Calculated properties

Formula; Space group; Theory; Calculated band gap [eV]
Nb1 O8 Ti2 W1; No. 6; vdW-DF; 0.00